Within harmonic transition-state theory on rev-vdW-DF2, the H-transfer step from adsorbed CH3NH2 to the Mo(110) surface, CH3NH2* → CH3NH* + H* (remark: this method missed its lab check on barriers) is found to have a 200 °C forward rate constant, log10(k/s⁻¹) of 6.4, a 300 °C forward rate constant, log10(k/s⁻¹) of 7.5, a 400 °C forward rate constant, log10(k/s⁻¹) of 8.3, a log10 of the reverse rate constant in s⁻¹ at 300 °C, per site at unit coverages of -0.3 and a log10 of the reaction probability per gas-surface collision at 300 °C of 0.0.
Ti(C2H5)Br3* → Ti(C2H4)Br3* + H* on the Al-terminated Al3Ti(110) surface was studied in rev-vdW-DF2 (remark: this method puts whole depositions too far uphill), where its reaction energy for separately adsorbed reactants and products equals 0.36 eV.
the formation of SiHF2SiCl3 from SiHCl3 and SiF2 via gas-phase insertion was studied in r²SCAN-D4//ωB97X-D3(BJ), where its ΔH_r(T = 298 K) equals -134.4 kJ/mol.
Within r²SCAN+rVV10//rev-vdW-DF2, the reaction MoO2(NH2)Cl* → MoO2(NH)Cl* + H* on Mo/N-terminated β-Mo2N(001) (remark: the same calculation in rev-vdW-DF2 missed its lab check) is found to have an E_TS − E_IS, with the adsorbed reactant as initial state of 1.65 eV.
The etch step *PtF2 + *F → PtF3(g) (the Pt is an adatom, and takes F from the terrace) on Pt(111) with a terrace F coverage of 3.7 nm⁻² (cell area 1.07 nm²) was studied in r²SCAN+rVV10 (remark: not checked against measurements; its electronic state is in doubt), where its E_act equals 0.83 eV and its reverse barrier from the adsorbed products equals 1.05 eV.
the strontium–xenon neutral-atom pair in isolation (spin treatment: unrestricted, state: lowest found) was studied in scalar-relativistic r²SCAN, where its number of excess majority-spin electrons at a distance of 2.8 Å equals 0.00, its number of excess majority-spin electrons at a distance of 3 Å equals 0.00, its number of excess majority-spin electrons at a distance of 3.25 Å equals 0.00, its number of excess majority-spin electrons at a distance of 3.5 Å equals 0.00, its number of excess majority-spin electrons at a distance of 3.75 Å equals 0.00 and its number of excess majority-spin electrons at a distance of 4 Å equals 0.00.
the gas-phase dissociative electron attachment e⁻ + FeMe2 → FeMe⁻ + CH3 was studied in CCSD(T)//ωB97X-D3(BJ) (remark: not checked against measurements), where its 0 K thermochemical threshold energy equals 1.84 eV.
Within r²SCAN+rVV10//rev-vdW-DF2, BCl2 adsorbed on Co(0001) (remark: the same calculation in rev-vdW-DF2 missed its lab check) is found to have an E_form (ref. HCl(g), BH3(g), H2(g)) of -2.78 eV.
Within transition-state theory on r²SCAN+rVV10, one HCl molecule in amorphous organosilicate dielectric (SiCOH) averaging 0.67 methyl groups per silicon atom (simulated as Si27C18O45H54) (at the migration bottleneck of one glass model, centred 1.64 Å from the nearest atom before gas insertion, tightest contact 1.78 Å from guest H to host O) (remark: not checked against measurements; the glass is a bond-switching model; what the saddle joins is unconfirmed; one of the path's saddles is unconfirmed, so the barrier may be too low; a lower path may be missing; the top is approximate, as no saddle converged; uncertain by an order of magnitude or more; a real film may be far more permeable) is found to have a log₁₀[P/(mol m⁻¹ s⁻¹ Pa⁻¹)] (that cell, dilute gas, 200 °C) of -16.5 and a log₁₀[P/(mol m⁻¹ s⁻¹ Pa⁻¹)] (that cell, dilute gas, 400 °C) of -16.0.
Within RPBE on r²SCAN+rVV10 geometries, one Re atom on a free-standing pristine SnS2 monolayer with the octahedral 1T structure (remark: not checked against measurements) is found to have a barrier to cross the sheet from its most stable binding site of 3.88 eV.
atomic F adsorbed on GaN(10-10), with one F on each top Ga and one H on each top N (adsorbate density 1.01 nm^-2) was studied in r²SCAN+rVV10 (remark: the program warned about an electronic state; a self-trapped state could be lower; the gap nearly closes, so it's sensitive to the cell and method), where its nonlocal correlation contribution to the adsorption energy (dispersion) equals -0.10 eV, its adsorption-induced change in zero-point energy equals 0.06 eV and its ω_max of the adsorbate (harmonic) equals 595 cm^-1.
Within DFT-r2SCAN, interstitial Cl in amorphous In-Zn oxide (In:Zn = 1:1) (at a site where it rests at charge -1 as a chloride ion, with Cl bonded to In at 2.51 Å, Zn at 2.57 Å, Zn at 2.69 Å, Zn at 2.75 Å, Fermi level at the conduction band minimum, against ½Cl2) (remark: a learned potential made the glass; not checked against measurements; one site in one model) is found to have an E_f (q = -1) of -0.09 eV.
the H-transfer step from adsorbed HCOOH to the Rh(211) surface, HCOOH* → COOH* + H* was studied in RPBE//rev-vdW-DF2 (remark: not checked against measurements), where its reaction energy for separately adsorbed reactants and products equals -0.49 eV.
Within ωB97M-V//ωB97X-D3(BJ), the reactant complex of the gas-phase oxygen transfer RhCl(CO) + N2O → RhOCl(CO) + N2 (triplet multiplicity) (remark: not checked against measurements) is found to have an enthalpy relative to the separated reactants at 298 K of -23.8 kJ/mol.
RuAl(110), CsCl structure type, smooth bare surface (slab cell with in-plane area A = 101 Å^2) was studied in PBEsol + Boltzmann transport (remark: the same calculation in r2SCAN missed its lab check on pure metals), where its 1 - p (0 for a specular surface) equals 0.419, its excess resistivity × film thickness per surface, thick-film limit, mean over current directions equals 4.56 μΩ cm nm, its (ρ_film − ρ_0)·t/2 for a thick film with two identical surfaces, j ∥ [001] equals 0.54 μΩ cm nm, its (ρ_film − ρ_0)·t/2 for a thick film with two identical surfaces, j ∥ [1-10] equals 8.59 μΩ cm nm, its 1 - p, unrelaxed (0 for a specular surface) equals 0.421 and its excess resistivity × film thickness per surface, thick-film limit, assuming completely diffuse surface scattering equals 10.87 μΩ cm nm.
The boron interstitial in wurtzite aluminum nitride (space group No. 186) (defect charge of +1) was studied in DFT-HSE06, where its d(B–N) to the closest N atom equals 1.28 Å, its k_stretch(B–N) for the nearest N equals 63.7 eV/Å², its d(B–Al) to the closest Al atom equals 1.97 Å, its k_stretch(B–Al) for the nearest Al equals 15.4 eV/Å², its boron–aluminum separation for the 2nd through 4th closest neighboring aluminum atoms equals 2.41 Å and its B–Al stretching force constant for the 2nd to 4th nearest Al atoms equals 3.5 eV/Å².
A defect pair of a substitutional zinc impurity and a substitutional zinc impurity in diamond cubic silicon (charge +1, spin 1/2, about C2h symmetry, nucleus: Si with 3 Si at 2.34 to 2.36 Å and 1 Zn at 2.37 Å, with the most spin, mean of 2 alike) was studied in r²SCAN on HSE06 geometries (remark: probably depends on the cell's size; sensitive to the k-mesh), where its spin density integrated over the atom's Voronoi cell equals 0.087 electrons.
the gas-phase dissociation HfF2(NMe2) → HfF(NMe2) + F was studied in ωB97M-V//ωB97X-D3(BJ) (remark: not checked against measurements), where its 0 K bond dissociation energy equals 6.68 eV.
the helium–gallium neutral-atom pair in isolation (pair energy minus the sum of the isolated-atom energies, lowest state found) was studied in scalar-relativistic LDA (remark: not checked against measurements), where its interatomic potential at 0.07 Å equals 7600.4 eV, its interatomic potential at 0.1 Å equals 4460.5 eV, its interatomic potential at 0.125 Å equals 3119.2 eV, its interatomic potential at 0.15 Å equals 2280.4 eV, its interatomic potential at 0.2 Å equals 1312.8 eV and its interatomic potential at 0.25 Å equals 806.7 eV.
Within CCSD(T)//ωB97M-V, the gas-phase reaction AlH2I → AlH + HI (remark: not checked against measurements; the saddle lies below the separated products) is found to have a one-step enthalpy of the transition state relative to the reactants at 298 K of 252.3 kJ/mol.
Within ωB97M-V//ωB97X-D3(BJ), the gas-phase dissociative electron attachment e⁻ + SiCl2(NH2) → SiCl2⁻ + NH2 (remark: not checked against measurements) is found to have a 0 K thermochemical threshold energy of 1.54 eV.
A C atom (in C9H17HfN2O3; bonded to 3 H and N; one of 4 alike) of the adsorbed product of the step O-Hf(C5H5)(NMe2)2* + O3 → O-Hf(NMe2)2(C5H5O3)* (earlier: HfCp(NMe2)3 binds at O-H and loses NMe2 as HNMe2) on (101) surface of α-cristobalite SiO2 with a single-silanol density of 4.9 nm⁻² (0.61 nm⁻² coverage) was studied in HSE06 ΔSCF on r²SCAN+rVV10 geometries (remark: not checked against measurements; the product may have lower forms), where its XPS C 1s chemical shift referenced to C bonded to 3 H and one N in gaseous tris(dimethylamido)cyclopentadienylhafnium equals 0.31 eV.
gaseous Ta(NMe2) was studied in r²SCAN-D4//PBE0-D3(BJ), where its energy of the quintet relative to the triplet equals 15.9 kJ/mol and its broken-symmetry singlet–triplet energy difference, E(BS singlet) − E(triplet) equals 24.0 kJ/mol.
Within CCSD(T)//ωB97X-D3(BJ), the gas-phase dissociative ionization e⁻ + SeCl(NMe2) → Se(NMe2)⁺ + Cl + 2 e⁻ (remark: not checked against measurements) is found to have a 0 K thermochemical threshold energy of 10.14 eV.